Simulation summary

Compound & Symmetry & System & Method & Remark & Result \\
\hline
ordered Zr0.5Ti0.5Si & P21/m & (100)-oriented surface, 5.1 Å thick film & PBEsol & - & surface formation energy 2.03 J m-2 \\
L10 NiFe & - & (110)-oriented surface, 14.0 Å thick film & PBEsol & - & mean nearest-neighbor separation 2.448 Å; height difference between the highest and lowest nuclei in the film 12.19 Å; closest atom–atom distance 2.422 Å \\
Hf2S & P63/mmc & neutral vacancy on the sulfur sublattice, 24-atom supercell, S-rich conditions & MACE-MPA-0 (machine-learned potential) & - & defect formation energy 4.12 eV \\
Ta2NbRu3 & P4/mmm & (110) surface, 6.4 Å film & PBE & doubtful: it includes the strain energy of another functional's geometry & surface formation energy 2.40 J m-2 \\